Computed values

Formula, Symmetry, Case, observed, Method, Remark, Result
N₂S₃O₂, C2/c, under 2 GPa pressure, -, r2SCAN+D3(BJ), -, calculated minimum direct band gap 1.491 eV
Sn₃S₅Te, P31m, -, -, rVV10, doubtful, reciprocal of the direction-averaged inverse hole effective mass 0.775 m_e
Ca₂Cu₄Te₃Se, Cm, under 6 GPa pressure, -, HSE06 hybrid DFT, -, calculated electronic band gap 1.8 eV
BaSrAl₂Ga₂O₈, P-3, "biaxial ε∥ = +1%, (0001) plane", -, PET-MAD-S 1.6 (machine-learned potential), -, energy relative to the unstrained structure 2.051 meV atom⁻¹; average in-plane stress (tensile positive) 2.329 GPa
Ir₂PtCuAl₂, C2, -, -, HSE03+SOC, -, calculated electronic band gap 0.0 eV
ScNb₂Al₄, I4/mmm, fixed ScW₂Al₄ cell, -, GGA-PBEsol, -, basal-plane resistivity due to electron-phonon scattering at room temperature 24.89 μΩ-cm; e-ph resistivity at room temperature (I ∥ c) 18.73 μΩ-cm; EPC constant λ 0.280; mean free path of electrons at room temperature 8.727 nm
Pt₄InSn₇, P-43m, -, -, PET-OMAD-S (machine-learned potential), -, volume per atom 22 Å³ per atom
ScNbO₄, P2₁/c, -, -, GGA-PBEsol, -, volume per atom 12 Å³ per atom
ScTiInAl, I4/mmm, -, -, DFT-LDA, -, density of states N(E) averaged over approximately EF ± 0.2 eV 1.157 states/eV per atom; maximum site-projected spin moment 0.002 Bohr magnetons
InGa₃NAs₃, Pm, -, -, r2SCAN meta-GGA, -, E_form -0.3 eV atom⁻¹
Ca3AgIn2, P4/mmm, -, -, DFT-LDA, -, volume per atom 25 Å³ per atom
SbSO, I4/mmm, -, -, SevenNet-0 (machine-learned potential), without LO-TO splitting, ω_max(Γ) 481 cm⁻¹
Zn₂SnTe₄, I-4, -, -, r2SCAN meta-GGA, -, lowest optical phonon frequency at Γ (imaginary shown as negative) 54.08 cm⁻¹
Y₂O₃, C2/m, -, "Y2O3 (Ia-3): electronic permittivity 3.64; Y2O3 (cubic C-type (bixbyite), Ia-3): refractive index 1.89 (at 1050 nm)", AK13, -, ε∞ (isotropic average) 4.037; directionally averaged long-wavelength refractive index 2.009
CrAu₃, Pm-3m, -, -, r2SCAN meta-GGA, -, volumetric mass density 15.61 g/cm^3; average nearest-neighbour interatomic distance 2.892 Å; unit-cell edge length a 4.089 Å; mean Au-site bond distance (CN = 12) 2.892 Å
GaAl₂P₂As, Imm2, -, -, r2SCAN meta-GGA, -, E_form -0.6 eV atom⁻¹